Calculations on NaCl (001) (film thickness 11.2 Å) with DFT-PBEsol yield an electron affinity of 1.67 eV. In experiments on NaCl (rock salt, Fm-3m), the electron affinity is 0.5 eV (single crystal, from lowering of Na work function at Na colloids in NaCl, photoconductivity versus photoemission threshold). Calculations on SnPb₄S₂Se₃ (010) in Cm (film thickness 6.4 Å) with TM yield an electron affinity of 3.84 eV. With r2SCAN+D3(BJ), we obtain for the (100) face of WLi₂O₄(IV) (film thickness 9.8 Å) an electron affinity of 1.73 eV. Calculations on Sr₃Si₂As₄ (001) in C2/c (film thickness 12.4 Å) with DFT-PBEsol yield an electron affinity of 3.31 eV. Calculations on a sheet of AsSe2 in C2/m (1 layer) with HISS+SOC yield an electron affinity of 3.92 eV. With HISS, we obtain for KNCO (112̄0) in R3m (film thickness 6.2 Å) an electron affinity of 0.94 eV. Calculations on Zn₂SnMgO₄ (010) in Cm (film thickness 6.7 Å) with hybrid DFT (HSE06) yield an electron affinity of 1.95 eV. With DFT (r2SCAN), we obtain for a neutral chlorine vacancy (next to 1 Cd and 2 Mg) in a sheet of Cd₂MgCl₆ (cell size N_atoms = 27) (remark: doubtful) an electron affinity of 4.27 eV. With MS-PBEl, we obtain for Al₄P₃As (112̄0) in P3m1 (film thickness 9.7 Å) an electron affinity of 3.66 eV. With r2SCAN+D3(BJ), we obtain for a sheet of SrMgBiI in R-3m (1 layer) an electron affinity of 3.43 eV. With optB86b-vdW, we obtain for SrSiV₂O₈ (101̄0) in P3̄ (film thickness 9.2 Å) an electron affinity of 5.78 eV. Calculations on ZnCs₄As₂ (112̄0) in R3̄m (film thickness 6.2 Å) with HISS+SOC yield an electron affinity of 0.97 eV. With HISS, we obtain for germanium on the gallium site in a sheet of GaHgTeI (1/9 substitution) (remark: doubtful) an electron affinity of 4.27 eV. Calculations on NbO₂ (001) in P2₁/c (film thickness 10.1 Å) with HSE12s (remark: doubtful: this k-mesh is coarse for a metal) yield an electron affinity of 3.94 eV. Calculations on the (100) surface of Al5P3Sb2 in Imm2 (4.1 Å film) with DFT (r2SCAN) yield an electron affinity of 3.61 eV. With DFT-PBEsol, we obtain for the (010) surface of FrLi2As in Pmmn (14.1 Å film) an electron affinity of 2.16 eV.